Calculations on ordered Cd0.5Mg0.5O (P-4m2) with MACE-MPA-0 (machine-learned potential) yield a Voigt–Reuss–Hill shear modulus of 30.26 GPa, a Hill-averaged Young's modulus of 82.18 GPa, a c11 of 152.3 GPa, a c12 of 48.00 GPa, a c13 of 86.17 GPa and a c33 of 121.6 GPa.

Calculations on Cs4LiAgBi2 intermetallic (C2/m) (1 + 1 superlattice) with PET-MAD-S 1.6 (machine-learned potential) yield a Voigt–Reuss–Hill shear modulus of 5.72 GPa, a Hill-averaged Young's modulus of 14.82 GPa, an ω_max(Γ) of the simulation cell of 426.1 cm^-1, a VRH Poisson's ratio of 0.295, a vL (polycrystal) of 1.989 km s⁻¹ and a transverse sound velocity vt of the polycrystalline aggregate of 1.072 km s⁻¹.

Calculations on Ta4MoWCo2 (P4/mmm) (1 + 1 superlattice) with EAM (force field) yield a Voigt–Reuss–Hill shear modulus of 51.83 GPa and a Hill-averaged Young's modulus of 140.8 GPa.

With MACE-MPA-0 (machine-learned potential), we obtain for As1 Ga1 In1 N1 (Pm) (1 + 1 superlattice) a Voigt–Reuss–Hill shear modulus of 25.29 GPa, a Hill-averaged Young's modulus of 67.85 GPa, a VRH Poisson's ratio of 0.342, a calculated Vickers hardness (empirical relation) of 3.818 GPa, a vL (polycrystal) of 4.240 km s⁻¹ and a transverse sound velocity vt of the polycrystalline aggregate of 2.080 km s⁻¹.

With EAM (force field), we obtain for Ti4CoNiCu2 (P21/m) (2 + 2 superlattice) a Voigt–Reuss–Hill shear modulus of 35.80 GPa, a Hill-averaged Young's modulus of 97.34 GPa, a VRH Poisson's ratio of 0.359, a vL (polycrystal) of 5.118 km s⁻¹, a transverse sound velocity vt of the polycrystalline aggregate of 2.397 km s⁻¹ and a Debye temperature from elastic wave velocities of 329.2 K.

With PET-OMAD-S (machine-learned potential), we obtain for Ge1 Si1 W1 (I4mm) a Voigt–Reuss–Hill shear modulus of 153.1 GPa, a Hill-averaged Young's modulus of 365.6 GPa, a c11 of 361.7 GPa, a c12 of 119.4 GPa, a c13 of 96.30 GPa and a c33 of 451.8 GPa.

With PET-OMAD-S (machine-learned potential), we obtain for Ta2Nb2C2TeS (Pmn21) (2 + 2 superlattice) a Voigt–Reuss–Hill shear modulus of 114.0 GPa, a Hill-averaged Young's modulus of 289.8 GPa, a VRH Poisson's ratio of 0.271, a vL (polycrystal) of 5.901 km s⁻¹, a transverse sound velocity vt of the polycrystalline aggregate of 3.309 km s⁻¹ and a Debye temperature from elastic wave velocities of 448.9 K.

With PET-MAD-S 1.6 (machine-learned potential), we obtain for ordered Zr0.5Ti0.5Ge (Amm2) a Voigt–Reuss–Hill shear modulus of 38.64 GPa, a Hill-averaged Young's modulus of 103.6 GPa and an ω_max(Γ) of the simulation cell of 266.3 cm^-1.

With PET-OMat-S (machine-learned potential), we obtain for SrPdPt intermetallic (Imma) (1 + 1 superlattice) a Voigt–Reuss–Hill shear modulus of 38.93 GPa, a Hill-averaged Young's modulus of 102.8 GPa, an ω_max(Γ) of the simulation cell of 194.1 cm^-1, a VRH Poisson's ratio of 0.320, a vL (polycrystal) of 3.748 km s⁻¹ and a transverse sound velocity vt of the polycrystalline aggregate of 1.929 km s⁻¹.

Calculations on ordered In0.5Al0.25Ga0.25Sb (R3m) (1 + 1 superlattice) with PBE+D3(BJ) (remark: doubtful) yield a Voigt–Reuss–Hill shear modulus of 22.14 GPa, a Hill-averaged Young's modulus of 57.25 GPa, a c11 of 77.33 GPa, a c12 of 34.29 GPa, a c13 of 25.28 GPa and a c33 of 90.08 GPa.

Calculations on Mo1 Se1 Te1 (R3m) with PET-MAD-S 1.6+D3(BJ) (machine-learned potential) yield a Voigt–Reuss–Hill shear modulus of 32.95 GPa, a Hill-averaged Young's modulus of 79.34 GPa, a c11 of 151.2 GPa, a c12 of 27.55 GPa, a c13 of 12.63 GPa and a c33 of 51.26 GPa.

With SevenNet-0 (machine-learned potential), we obtain for As2 Nb3 P4 Ta3 (Pmm2) (2 + 2 superlattice) a Voigt–Reuss–Hill shear modulus of 61.13 GPa, a Hill-averaged Young's modulus of 163.8 GPa, a VRH Poisson's ratio of 0.340, a vL (polycrystal) of 5.277 km s⁻¹, a transverse sound velocity vt of the polycrystalline aggregate of 2.599 km s⁻¹ and a Debye temperature from elastic wave velocities of 339.6 K.